Relaxed structures from a DFT study of these cases:
- H2 adsorbed on a full inhibitor layer of bis(dimethylamino)dimethylsilane (bound by SiMe2(NMe2)2 + H* → SiC4H12N* + C2H7N; 2.8 per nm²) on wurtzite CoO(0001) with 5.7 bridging OH per nm² (a model of cobalt's native oxide)
- the reaction C4H12NOSi* + H2 → C4H13NOSi + H* at a full inhibitor layer of bis(dimethylamino)dimethylsilane (bound by SiMe2(NMe2)2 + H* → SiC4H12N* + C2H7N; 2.8 per nm²) on wurtzite CoO(0001) with 5.7 bridging OH per nm² (a model of cobalt's native oxide)
- the reaction C4H12NSi* + H2 → C4H13NSi + H* at a full inhibitor layer of bis(dimethylamino)dimethylsilane (bound by SiMe2(NMe2)2 + H* → SiC4H12N* + C2H7N; 2.8 per nm²) on wurtzite CoO(0001) with 5.7 bridging OH per nm² (a model of cobalt's native oxide)

They can include metastable forms and reference structures, such as a clean host or a free molecule. Learned potentials proposed many of the starting structures, and made any amorphous part.

A slab (C12Co48H49N3O55Si3), relaxed in r2SCAN+rVV10 with the first 40 atoms held:
170
Lattice="12.7368 0 0 -6.3684 11.0304 0 0 0 27.5" pbc="T T F"
H 1.754 0.906 6
H 8.122 0.905 6.001
H 0.161 3.662 6
H 6.529 3.664 6.001
H -1.429 6.42 6.001
H 4.937 6.42 6
H -3.023 9.176 6.001
H 3.343 9.177 6.001
O 1.616 0.841 6.953
O 7.983 0.842 6.953
O 4.662 0.851 7.036
O 11.029 0.853 7.035
O 0.023 3.599 6.952
O 3.07 3.609 7.035
O 6.391 3.6 6.953
O 9.437 3.61 7.036
O -1.568 6.356 6.953
O 1.477 6.366 7.035
O 4.799 6.357 6.953
O 7.845 6.368 7.035
O -3.161 9.113 6.953
O -0.115 9.124 7.035
O 3.206 9.114 6.953
O 6.253 9.125 7.036
Co -0.131 1.685 7.573
Co 6.237 1.686 7.574
Co -1.722 4.443 7.574
Co 4.645 4.444 7.574
Co -3.314 7.199 7.574
Co 3.053 7.201 7.574
Co -4.906 9.958 7.574
Co 1.461 9.959 7.574
Co 3.227 1.888 7.74
Co 9.595 1.89 7.74
Co 1.635 4.645 7.739
Co 8.002 4.647 7.74
Co 0.044 7.403 7.741
Co 6.411 7.405 7.739
Co -1.549 10.16 7.74
Co 4.818 10.162 7.739
O 6.331 1.802 9.509
O -0.079 1.871 9.518
O 4.718 4.574 9.519
O -1.677 4.659 9.509
O 3.126 7.328 9.517
O -3.282 7.41 9.509
O -4.804 10.119 9.535
O 1.554 10.099 9.515
O 3.21 1.822 9.695
O 9.575 1.881 9.703
O 1.624 4.58 9.706
O 7.963 4.613 9.692
O 0.046 7.333 9.699
O 6.335 7.405 9.691
O -1.563 10.097 9.709
O 4.82 10.157 9.703
Co 1.525 0.947 10.13
Co 7.941 0.916 10.148
Co 6.325 3.649 10.109
Co -0.084 3.726 10.117
Co -1.664 6.502 10.112
Co 3.176 9.19 10.092
Co 4.723 6.418 10.151
Co -3.224 9.231 10.24
Co 7.91 6.462 10.317
Co 4.8 0.913 10.391
Co 11.144 0.959 10.427
Co 3.203 3.649 10.395
Co 9.558 3.723 10.404
Co 1.619 6.415 10.409
Co 0.028 9.177 10.379
Co 6.395 9.237 10.428
O 1.424 0.992 12.046
O 6.305 3.527 12.02
O -0.188 3.808 12.039
O -1.766 6.662 12.033
O 3.192 9.064 12.002
O 7.963 0.837 12.066
O 4.749 6.316 12.069
O -3.145 9.262 12.219
O 7.815 6.373 12.331
O 4.794 0.906 12.357
O 11.112 0.926 12.415
O 3.212 3.586 12.393
O 9.58 3.755 12.366
O 1.636 6.348 12.417
O 0.1 9.096 12.357
O 6.429 9.211 12.397
Co -3.425 7.442 12.465
Co -0.045 2 12.744
Co 1.731 10.085 12.732
Co 6.436 1.792 12.825
Co 4.848 4.54 12.766
Co -1.628 4.857 12.822
Co 3.26 7.324 12.8
Co 1.495 4.444 12.864
Co -0.083 7.243 12.942
Co -4.736 10.259 12.867
Co 3.06 1.698 12.991
Co 9.435 1.821 13.01
Co 7.796 4.46 12.959
Co 4.652 10.015 13.005
Co -1.495 10.072 13.035
Co 6.181 7.301 13.058
O 7.86 2.569 14.067
O 4.625 8.11 14.089
O 2.583 0.256 14.244
O 1.058 2.982 14.204
O 6.184 5.222 14.176
O -0.721 5.91 14.213
O 3.037 10.692 14.22
H -1.442 10.051 14.633
H -3.036 10.837 14.681
H -0.188 5.532 14.95
H 7.89 2.945 14.967
H 8.52 6.022 15.042
H 4.483 8.333 15.034
H 1.779 7.942 15.063
H 11.117 1.805 15.202
H 0.456 9.123 15.207
H -1.898 3.551 15.26
H 2.573 4.94 15.395
H 5.474 10.669 15.387
H 4.16 3.291 15.47
H 5.65 2.365 15.595
C -1.368 2.722 15.744
Si 0.482 3.021 15.726
C 1.397 8.783 15.654
Si 2.626 10.188 15.717
Si 6.089 4.81 15.752
C 5.117 3.232 15.996
C 8.673 5.605 16.042
H -3.029 5.256 16.095
H 7.293 0.838 16.27
N 7.736 4.512 16.297
N 0.705 4.664 16.323
C 2.077 5.146 16.35
H 1.332 0.804 16.41
H 4.381 6.507 16.393
C 5.314 10.308 16.408
H 2.091 6.229 16.501
N 4.074 9.55 16.5
H 1.143 8.4 16.647
C 8.253 0.552 16.708
H 8.897 1.433 16.704
C 5.37 6.213 16.745
H 6.014 7.094 16.661
H 6.168 9.672 16.668
C 1.38 1.813 16.821
H 10.967 2.611 16.755
H 8.562 6.429 16.765
H 2.44 2.071 16.881
H 4.891 3.031 17.047
H 11.701 0.148 17.08
H 2.679 4.688 17.15
H -1.045 4.737 17.487
C -0.007 5.065 17.529
H -0.008 6.157 17.614
H 8.072 0.261 17.746
C 7.903 4.008 17.654
H 0.971 1.807 17.836
H 7.229 3.171 17.838
H 8.927 3.646 17.798
H 5.289 5.955 17.805
H 3.002 8.441 17.938
C 3.889 9.071 17.866
H 4.75 8.47 18.173
H 0.448 4.658 18.446
H 7.719 4.782 18.416
H 3.785 9.897 18.587

A slab (C12Co48H49N3O55Si3), relaxed in r2SCAN+rVV10 with the first 40 atoms held:
170
Lattice="12.7368 0 0 -6.3684 11.0304 0 0 0 27.5" pbc="T T F"
H 1.754 0.906 6
H 8.122 0.905 6.001
H 0.161 3.662 6
H 6.529 3.664 6.001
H -1.429 6.42 6.001
H 4.937 6.42 6
H -3.023 9.176 6.001
H 3.343 9.178 6.001
O 1.616 0.842 6.953
O 7.983 0.842 6.953
O 4.662 0.851 7.036
O 11.029 0.853 7.035
O 0.023 3.598 6.952
O 3.07 3.609 7.035
O 6.391 3.6 6.953
O 9.437 3.61 7.036
O -1.568 6.356 6.953
O 1.477 6.366 7.036
O 4.799 6.357 6.953
O 7.845 6.368 7.035
O -3.161 9.113 6.953
O -0.115 9.124 7.035
O 3.206 9.114 6.953
O 6.253 9.126 7.036
Co -0.131 1.685 7.573
Co 6.238 1.686 7.574
Co -1.722 4.443 7.574
Co 4.645 4.444 7.574
Co -3.314 7.199 7.574
Co 3.053 7.201 7.574
Co -4.906 9.958 7.574
Co 1.46 9.959 7.574
Co 3.228 1.888 7.74
Co 9.595 1.89 7.74
Co 1.635 4.645 7.739
Co 8.002 4.647 7.74
Co 0.044 7.403 7.741
Co 6.411 7.405 7.739
Co -1.55 10.16 7.74
Co 4.818 10.162 7.739
O 6.317 1.804 9.523
O -0.087 1.878 9.52
O 4.735 4.576 9.518
O -1.657 4.658 9.502
O 3.146 7.316 9.519
O -3.271 7.398 9.507
O 1.56 10.105 9.513
O -4.879 10.175 9.501
O 3.245 1.811 9.71
O 9.572 1.892 9.703
O 1.647 4.573 9.708
O 7.968 4.662 9.705
O 0.064 7.332 9.702
O 6.39 7.403 9.705
O -1.537 10.104 9.697
O 4.789 10.168 9.7
Co -3.264 9.263 10.049
Co 7.939 0.924 10.136
Co 1.529 0.982 10.131
Co -0.068 3.731 10.12
Co 6.347 3.662 10.11
Co 4.765 6.426 10.137
Co -1.657 6.503 10.11
Co 3.167 9.177 10.098
Co 4.814 0.894 10.443
Co 11.138 0.968 10.432
Co 3.228 3.645 10.4
Co 9.562 3.745 10.381
Co 1.634 6.409 10.413
Co 7.964 6.498 10.445
Co 0.044 9.173 10.37
Co 6.364 9.244 10.409
O 1.467 1.04 12.05
O 6.348 3.54 12.027
O -0.151 3.796 12.043
O -1.737 6.614 12.015
O 3.167 9.047 12.009
O -3.331 9.344 11.956
O 7.979 0.842 12.058
O 4.803 6.33 12.057
O 9.593 3.774 12.345
O 11.113 0.934 12.427
O 3.269 3.562 12.406
O 1.648 6.336 12.423
O 7.988 6.509 12.434
O 0.093 9.113 12.367
O 6.372 9.237 12.377
O 4.846 0.788 12.454
Co 1.728 10.096 12.734
Co 6.469 1.798 12.825
Co -0.032 1.996 12.755
Co 4.889 4.558 12.761
Co -1.601 4.837 12.823
Co 3.288 7.3 12.789
Co -3.169 7.626 12.794
Co -4.804 10.275 12.816
Co 1.536 4.426 12.858
Co 7.839 4.538 12.939
Co -1.649 9.875 12.855
Co 3.108 1.671 13.009
Co 9.445 1.862 12.978
Co -0.085 7.236 12.955
Co 6.26 7.322 13.036
Co 4.621 10.012 13.012
H -2.164 8.606 13.989
O 7.894 2.578 14.063
O 4.64 8.084 14.081
O 2.557 0.21 14.235
O 1.105 2.967 14.212
O 6.235 5.254 14.166
O -0.686 5.877 14.222
O 3.022 10.663 14.236
H -3.2 10.753 14.798
H -0.141 5.494 14.945
H 7.938 2.981 14.951
H 8.572 6.057 15.023
H 4.476 8.287 15.022
H 1.631 7.982 15.087
H 11.169 1.785 15.227
H 0.368 9.215 15.207
H -1.855 3.528 15.291
H 2.615 4.932 15.384
H 5.434 10.606 15.448
H 4.218 3.327 15.467
H 5.715 2.406 15.572
Si 0.533 3.007 15.734
Si 6.151 4.844 15.741
C 1.287 8.844 15.673
Si 2.587 10.191 15.732
C -1.315 2.702 15.769
C 5.179 3.264 15.987
H -2.962 5.267 16.043
C 8.742 5.627 16.015
H 7.34 0.941 16.274
N 7.798 4.542 16.28
N 0.758 4.648 16.331
C 2.121 5.156 16.335
H 1.314 0.776 16.45
H 4.432 6.517 16.411
H 2.117 6.244 16.456
N 3.999 9.504 16.533
C 5.252 10.245 16.465
C 8.275 0.591 16.717
H 8.969 1.434 16.718
C 5.43 6.235 16.749
H 8.655 6.445 16.749
H 6.062 7.124 16.662
H 1.005 8.477 16.664
H 6.092 9.595 16.737
C 1.423 1.793 16.832
H 11.033 2.588 16.785
H 2.494 2.009 16.854
H 4.961 3.055 17.038
H 11.641 0.083 17.141
H 2.735 4.732 17.145
H -0.988 4.718 17.5
C 0.046 5.063 17.531
C 7.971 4.039 17.636
H 0.027 6.156 17.594
H 8.072 0.31 17.754
H 7.295 3.205 17.827
H 8.994 3.673 17.775
H 5.366 5.968 17.808
H 1.045 1.828 17.858
H 2.883 8.402 17.941
C 3.781 9.02 17.891
H 4.625 8.403 18.211
H 7.795 4.816 18.398
H 0.51 4.682 18.454
H 3.675 9.841 18.617

A slab (C16Co48H62N4O56Si4), relaxed in r2SCAN+rVV10 with the first 40 atoms held:
190
Lattice="12.7368 0 0 -6.3684 11.0304 0 0 0 27.5" pbc="T T F"
H 1.754 0.906 6
H 8.122 0.905 6.001
H 0.161 3.662 6
H 6.529 3.664 6.001
H -1.429 6.42 6.001
H 4.937 6.42 6
H -3.023 9.176 6.001
H 3.343 9.177 6.001
O 1.616 0.841 6.953
O 7.983 0.842 6.953
O 4.662 0.851 7.036
O 11.029 0.853 7.035
O 0.023 3.599 6.952
O 3.07 3.609 7.035
O 6.391 3.6 6.953
O 9.437 3.61 7.036
O -1.568 6.356 6.953
O 1.477 6.366 7.035
O 4.799 6.357 6.953
O 7.845 6.368 7.035
O -3.161 9.113 6.953
O -0.115 9.124 7.035
O 3.206 9.114 6.953
O 6.253 9.125 7.036
Co -0.131 1.685 7.573
Co 6.237 1.686 7.574
Co -1.722 4.443 7.574
Co 4.645 4.444 7.574
Co -3.314 7.199 7.574
Co 3.053 7.201 7.574
Co -4.906 9.958 7.574
Co 1.461 9.959 7.574
Co 3.227 1.888 7.74
Co 9.595 1.89 7.74
Co 1.635 4.645 7.739
Co 8.002 4.647 7.74
Co 0.044 7.403 7.741
Co 6.411 7.405 7.739
Co -1.549 10.16 7.74
Co 4.818 10.162 7.739
O -0.068 1.838 9.521
O 6.346 1.814 9.507
O -1.651 4.625 9.511
O 4.715 4.567 9.522
O 3.161 7.329 9.508
O -3.252 7.353 9.522
O -4.835 10.141 9.51
O 1.531 10.082 9.522
O 3.227 1.862 9.704
O 9.585 1.878 9.705
O 1.628 4.606 9.701
O 7.98 4.635 9.7
O 0.043 7.377 9.704
O 6.401 7.393 9.704
O -1.556 10.12 9.701
O 4.796 10.151 9.7
Co 7.949 0.904 10.122
Co 1.557 0.955 10.128
Co -0.047 3.699 10.102
Co 6.341 3.667 10.098
Co 4.765 6.419 10.122
Co -1.627 6.47 10.129
Co -3.231 9.214 10.101
Co 3.157 9.182 10.099
Co 4.807 0.933 10.39
Co 11.146 0.947 10.43
Co 3.189 3.686 10.438
Co 9.563 3.722 10.399
Co 1.622 6.449 10.392
Co 7.962 6.462 10.43
Co 0.005 9.201 10.438
Co 6.379 9.237 10.398
O 8.004 0.797 12.043
O 6.342 3.528 12.01
O -0.099 3.664 12.018
O 4.82 6.312 12.043
O 3.158 9.044 12.01
O -3.283 9.179 12.018
O 1.555 0.966 12.056
O -1.628 6.482 12.056
O 4.813 0.915 12.358
O 11.121 0.891 12.427
O 3.163 3.673 12.441
O 9.574 3.723 12.375
O 1.629 6.43 12.36
O 7.936 6.406 12.427
O -0.021 9.188 12.442
O 6.391 9.239 12.374
Co 0.021 1.894 12.725
Co 4.874 4.538 12.738
Co -3.163 7.408 12.724
Co 1.69 10.053 12.739
Co 6.479 1.771 12.763
Co -1.548 4.694 12.764
Co 3.295 7.287 12.765
Co -4.732 10.209 12.764
Co 3.084 1.786 13.048
Co 9.443 1.802 12.976
Co 7.815 4.465 13.002
Co 1.418 4.56 13.006
Co 6.259 7.317 12.975
Co 4.631 9.981 13.002
Co -1.766 10.075 13.004
Co -0.101 7.302 13.052
O 7.862 2.503 14.063
O -0.212 5.51 14.079
O 4.679 8.019 14.063
O -3.395 11.025 14.078
O 1.172 2.792 14.227
O -2.011 8.306 14.226
O 6.233 5.039 14.257
O 3.048 10.555 14.258
H 11.107 1.55 15.027
H 7.741 2.695 15.014
H -0.119 5.29 15.029
H 7.924 7.068 15.035
H 4.559 8.214 15.013
H -3.302 10.807 15.027
H 5.157 2.178 15.116
H -1.847 3.306 15.113
H 3.753 3.263 15.052
H 1.976 7.688 15.121
H -5.03 8.824 15.117
H 0.572 8.773 15.053
H 2.357 4.938 15.524
H 8.68 4.99 15.535
H -0.824 10.453 15.511
H 5.494 10.516 15.543
C -1.367 2.446 15.597
C 4.658 3.018 15.615
C -4.549 7.965 15.602
C 1.477 8.529 15.618
Si 0.484 2.717 15.697
Si 5.826 4.48 15.724
Si -2.698 8.236 15.697
Si 2.643 9.993 15.725
H 1.255 0.42 16.237
H -1.94 5.937 16.244
H 4.238 6.312 16.249
H 7.428 0.798 16.256
N 0.635 4.269 16.528
C 8.445 4.655 16.55
C 1.944 4.899 16.536
N 4.066 9.348 16.548
N -2.543 9.789 16.525
C -1.235 10.419 16.526
H 10.916 2.332 16.585
H 4.331 2.671 16.598
N 7.246 3.835 16.55
H 7.736 7.854 16.592
H 1.149 8.185 16.602
C 5.259 10.176 16.555
C 1.315 1.397 16.721
C 5.103 5.865 16.743
C -1.866 6.916 16.721
C 8.289 0.343 16.75
H 2.378 1.631 16.822
H 5.847 6.66 16.847
H -0.8 7.142 16.808
H 5.055 0.42 16.885
H 9.035 1.133 16.868
H 9.299 4.07 16.909
H 1.862 5.928 16.9
H 6.115 9.595 16.915
H 11.535 0.032 17.201
H 2.668 4.377 17.18
H 8.359 5.545 17.192
H -0.508 9.9 17.169
H 7.978 0.017 17.746
H 0.889 1.307 17.723
H 4.8 5.548 17.744
H -2.282 6.835 17.729
H 6.15 2.635 17.894
C 7.007 3.31 17.889
H -0.955 3.913 17.869
C 0.055 4.324 17.865
H 2.986 8.116 17.874
C 3.825 8.811 17.882
H -4.128 9.441 17.873
C -3.115 9.844 17.866
H 7.876 2.739 18.229
H -0.012 5.362 18.201
H 4.705 8.26 18.227
H -3.172 10.882 18.207
H 0.656 3.774 18.607
H 6.823 4.107 18.627
H -2.515 9.286 18.602
H 3.614 9.6 18.623
H 0.221 7.959 19.16
H 0.902 7.929 19.456

A slab (C16Co48H62N4O56Si4), relaxed in r2SCAN+rVV10 with the first 40 atoms held:
190
Lattice="12.7368 0 0 -6.3684 11.0304 0 0 0 27.5" pbc="T T F"
H 1.754 0.906 6
H 8.122 0.905 6.001
H 0.161 3.662 6
H 6.529 3.664 6.001
H -1.429 6.42 6.001
H 4.937 6.42 6
H -3.023 9.176 6.001
H 3.343 9.177 6.001
O 1.616 0.841 6.953
O 7.983 0.842 6.953
O 4.662 0.851 7.036
O 11.029 0.853 7.035
O 0.023 3.599 6.952
O 3.07 3.609 7.035
O 6.391 3.6 6.953
O 9.437 3.61 7.036
O -1.568 6.356 6.953
O 1.477 6.366 7.035
O 4.799 6.357 6.953
O 7.845 6.368 7.035
O -3.161 9.113 6.953
O -0.115 9.124 7.035
O 3.206 9.114 6.953
O 6.253 9.125 7.036
Co -0.131 1.685 7.573
Co 6.237 1.686 7.574
Co -1.722 4.443 7.574
Co 4.645 4.444 7.574
Co -3.314 7.199 7.574
Co 3.053 7.201 7.574
Co -4.906 9.958 7.574
Co 1.461 9.959 7.574
Co 3.227 1.888 7.74
Co 9.595 1.89 7.74
Co 1.635 4.645 7.739
Co 8.002 4.647 7.74
Co 0.044 7.403 7.741
Co 6.411 7.405 7.739
Co -1.549 10.16 7.74
Co 4.818 10.162 7.739
O -0.075 1.843 9.521
O 6.354 1.815 9.507
O -1.651 4.634 9.509
O 4.711 4.563 9.525
O 3.165 7.331 9.509
O -3.259 7.353 9.519
O -4.838 10.145 9.509
O 1.532 10.077 9.526
O 3.229 1.853 9.706
O 9.58 1.882 9.704
O 1.633 4.597 9.699
O 7.975 4.641 9.699
O 0.049 7.371 9.708
O 6.395 7.391 9.703
O -1.542 10.114 9.697
O 4.791 10.157 9.699
Co 7.952 0.898 10.128
Co 1.548 0.96 10.132
Co -0.05 3.702 10.1
Co 6.34 3.668 10.1
Co 4.763 6.415 10.13
Co -1.632 6.478 10.128
Co -3.227 9.217 10.079
Co 3.158 9.182 10.106
Co 4.816 0.925 10.379
Co 11.141 0.952 10.437
Co 3.188 3.677 10.442
Co 9.561 3.729 10.39
Co 1.631 6.438 10.387
Co 7.958 6.465 10.435
Co 0.011 9.194 10.449
Co 6.372 9.237 10.391
O 6.339 3.529 12.01
O -0.104 3.705 12.015
O 3.165 9.047 12.019
O -3.261 9.194 11.99
O 8.014 0.791 12.051
O 1.53 0.988 12.058
O 4.816 6.31 12.053
O -1.645 6.513 12.055
O 4.846 0.892 12.348
O 11.11 0.907 12.432
O 9.569 3.751 12.365
O 1.661 6.41 12.358
O 7.931 6.416 12.432
O 6.383 9.235 12.361
O 3.156 3.652 12.453
O -0.008 9.176 12.46
Co 0.005 1.943 12.742
Co 4.866 4.531 12.742
Co -3.178 7.436 12.745
Co -4.72 10.198 12.723
Co 6.494 1.775 12.766
Co -1.558 4.724 12.766
Co 3.306 7.296 12.784
Co 1.705 10.054 12.767
Co 3.114 1.752 12.987
Co 9.446 1.832 12.952
Co 7.808 4.477 13.007
Co 1.421 4.551 13.033
Co -0.065 7.279 12.995
Co 6.255 7.323 12.976
Co 4.624 9.986 13.021
Co -1.756 10.065 13.02
O 2.967 0.016 14.069
O 7.874 2.521 14.06
O -0.227 5.549 14.075
O 4.688 8.03 14.089
O 1.078 2.834 14.285
O 6.218 5.028 14.259
O -2.117 8.36 14.259
O 3.063 10.514 14.307
H 6.258 10.802 14.532
H 0.567 0.096 14.567
H 7.755 2.705 15.012
H 3.723 3.251 15.046
H -0.135 5.352 15.032
H 4.585 8.234 15.036
H 0.53 8.783 15
H -3.301 10.837 15.022
H 11.022 1.655 15.055
H 5.123 2.163 15.108
H 7.82 7.12 15.085
H 1.912 7.68 15.148
H -1.933 3.401 15.202
H 7.59 8.873 15.177
H 2.311 4.966 15.532
C 4.629 3.005 15.609
H 8.635 5.036 15.571
C 1.403 8.534 15.612
H -0.88 10.449 15.558
C -1.453 2.529 15.661
Si 5.799 4.465 15.722
C 8.083 8.018 15.652
Si -2.802 8.29 15.728
Si 0.397 2.804 15.758
Si 2.582 9.981 15.765
H 7.339 0.797 16.192
H -1.992 6.005 16.245
H 4.214 6.296 16.213
H 5.181 10.944 16.167
H 1.347 0.575 16.438
N 0.562 4.381 16.542
C 1.897 4.952 16.545
H 10.831 2.378 16.644
H 4.3 2.656 16.59
N 7.22 3.833 16.556
C 8.39 4.694 16.581
H 7.645 7.9 16.647
H 1.02 8.204 16.581
N -2.632 9.847 16.551
C -1.302 10.43 16.567
C 8.198 0.37 16.712
C 5.063 5.847 16.731
C -1.964 6.973 16.748
N 3.935 9.342 16.702
H 8.937 1.171 16.799
H 5.02 0.433 16.926
C 1.219 1.559 16.889
H 1.86 5.986 16.901
H 5.803 6.641 16.862
H -0.909 7.229 16.873
H 9.255 4.141 16.962
C 4.992 10.291 17.014
H 2.218 1.915 17.156
H 2.6 4.404 17.191
H 8.258 5.581 17.218
H 5.926 9.766 17.25
H -0.601 9.886 17.218
H 7.883 0.087 17.72
H 4.729 5.526 17.721
H -2.405 6.855 17.741
H 2.895 7.792 17.694
H 0.656 1.429 17.817
H 6.139 2.597 17.879
C 6.974 3.299 17.89
H -1.035 4.091 17.889
C -0.01 4.463 17.882
C 3.595 8.597 17.909
H -4.238 9.544 17.886
C -3.213 9.914 17.888
H 4.742 10.928 17.878
H 7.854 2.756 18.245
H -0.035 5.504 18.216
H -3.238 10.952 18.233
H 4.497 8.142 18.329
H 0.573 3.89 18.622
H 6.752 4.09 18.625
H -2.636 9.333 18.625
H 3.158 9.242 18.689

A slab (C16Co48H60N4O56Si4), relaxed in r2SCAN+rVV10 with the first 40 atoms held:
188
Lattice="12.7368 0 0 -6.3684 11.0304 0 0 0 27.5" pbc="T T F"
H 1.754 0.906 6
H 8.122 0.905 6.001
H 0.161 3.662 6
H 6.529 3.664 6.001
H -1.429 6.42 6.001
H 4.937 6.42 6
H -3.023 9.176 6.001
H 3.343 9.177 6.001
O 1.616 0.841 6.953
O 7.983 0.842 6.953
O 4.662 0.851 7.036
O 11.029 0.853 7.035
O 0.023 3.599 6.952
O 3.07 3.609 7.035
O 6.391 3.6 6.953
O 9.437 3.61 7.036
O -1.568 6.356 6.953
O 1.477 6.366 7.035
O 4.799 6.357 6.953
O 7.845 6.368 7.035
O -3.161 9.113 6.953
O -0.115 9.124 7.035
O 3.206 9.114 6.953
O 6.253 9.125 7.036
Co -0.131 1.685 7.573
Co 6.237 1.686 7.574
Co -1.722 4.443 7.574
Co 4.645 4.444 7.574
Co -3.314 7.199 7.574
Co 3.053 7.201 7.574
Co -4.906 9.958 7.574
Co 1.461 9.959 7.574
Co 3.227 1.888 7.74
Co 9.595 1.89 7.74
Co 1.635 4.645 7.739
Co 8.002 4.647 7.74
Co 0.044 7.403 7.741
Co 6.411 7.405 7.739
Co -1.549 10.16 7.74
Co 4.818 10.162 7.739
O -0.07 1.837 9.521
O 6.346 1.814 9.508
O -1.65 4.626 9.511
O 4.714 4.564 9.523
O 3.164 7.33 9.507
O -3.253 7.353 9.522
O -4.835 10.141 9.51
O 1.53 10.08 9.522
O 3.227 1.86 9.704
O 9.583 1.878 9.704
O 1.629 4.603 9.7
O 7.98 4.635 9.7
O 0.042 7.375 9.704
O 6.4 7.393 9.704
O -1.556 10.118 9.701
O 4.797 10.151 9.7
Co 7.948 0.901 10.122
Co 1.556 0.955 10.128
Co -0.047 3.697 10.1
Co 6.341 3.667 10.099
Co 4.765 6.417 10.122
Co -1.629 6.47 10.13
Co -3.232 9.213 10.103
Co 3.157 9.183 10.098
Co 4.807 0.931 10.389
Co 11.144 0.947 10.431
Co 3.188 3.683 10.44
Co 9.562 3.722 10.399
Co 1.624 6.447 10.386
Co 7.962 6.462 10.431
Co 0.004 9.198 10.44
Co 6.379 9.236 10.398
O 8.005 0.796 12.042
O 6.343 3.529 12.01
O -0.099 3.665 12.016
O 4.82 6.31 12.043
O 3.157 9.045 12.009
O -3.286 9.183 12.018
O 1.551 0.97 12.055
O -1.632 6.485 12.058
O 4.818 0.91 12.358
O 11.118 0.891 12.428
O 3.161 3.669 12.446
O 9.577 3.726 12.375
O 1.633 6.428 12.352
O 7.936 6.406 12.428
O -0.022 9.185 12.443
O 6.389 9.239 12.373
Co 0.018 1.895 12.729
Co 4.873 4.536 12.739
Co -3.166 7.413 12.728
Co 1.689 10.052 12.74
Co 6.481 1.772 12.762
Co -1.546 4.697 12.764
Co 3.296 7.288 12.762
Co -4.735 10.213 12.765
Co 3.088 1.781 13.042
Co 9.443 1.803 12.975
Co 7.816 4.466 13.004
Co 1.416 4.56 13.004
Co -0.095 7.296 13.041
Co 6.258 7.317 12.976
Co 4.63 9.98 13.004
Co -1.765 10.074 13.009
O 2.968 0 14.08
O 7.864 2.506 14.063
O -0.208 5.516 14.081
O 4.679 8.02 14.064
O 1.16 2.796 14.229
O -2.023 8.315 14.23
O 6.232 5.039 14.257
O 3.046 10.552 14.258
H 11.099 1.559 15.034
H 7.745 2.697 15.014
H -0.112 5.296 15.031
H 7.917 7.073 15.034
H 4.559 8.213 15.014
H -3.304 10.813 15.03
H 5.159 2.178 15.113
H -1.857 3.314 15.122
H 3.751 3.259 15.054
H 1.979 7.69 15.121
H -5.041 8.829 15.12
H 0.571 8.769 15.056
H 2.36 4.934 15.528
H 8.677 4.996 15.539
H -0.827 10.448 15.524
H 5.491 10.517 15.539
C -1.376 2.454 15.605
C 4.659 3.015 15.615
C -4.559 7.97 15.604
C 1.478 8.529 15.62
Si 0.476 2.724 15.7
Si 5.824 4.48 15.725
Si -2.708 8.242 15.701
Si 2.641 9.994 15.726
H 1.247 0.428 16.243
H -1.937 5.944 16.237
H 4.235 6.312 16.249
H 7.419 0.794 16.25
N 0.63 4.279 16.529
C 1.945 4.897 16.54
N -2.553 9.795 16.53
C -1.24 10.416 16.536
H 10.909 2.338 16.593
H 4.335 2.665 16.598
N 7.245 3.837 16.552
C 8.441 4.661 16.553
H 7.726 7.855 16.592
H 1.152 8.181 16.603
N 4.064 9.353 16.551
C 5.259 10.178 16.552
C 8.285 0.348 16.744
C 1.308 1.406 16.724
C 5.099 5.864 16.743
C -1.875 6.921 16.721
H 9.028 1.144 16.849
H 2.372 1.64 16.822
H -0.812 7.154 16.819
H 5.054 0.417 16.896
H 9.296 4.081 16.916
H 1.871 5.928 16.903
H 5.843 6.658 16.851
H 6.115 9.597 16.91
H 11.537 0.036 17.197
H 2.664 4.37 17.184
H 8.35 5.551 17.194
H -0.519 9.893 17.182
H 7.981 0.031 17.745
H 0.885 1.318 17.729
H 4.794 5.545 17.743
H -2.298 6.83 17.725
H 6.152 2.631 17.893
C 7.005 3.31 17.89
H -0.969 3.946 17.865
C 0.05 4.334 17.866
H 2.975 8.145 17.894
C 3.826 8.826 17.89
H -4.15 9.461 17.868
C -3.132 9.851 17.868
H 7.876 2.743 18.231
H 0.005 5.372 18.211
H 4.699 8.262 18.231
H -3.178 10.889 18.211
H 0.637 3.764 18.604
H 6.817 4.107 18.628
H -2.543 9.283 18.606
H 3.636 9.623 18.628
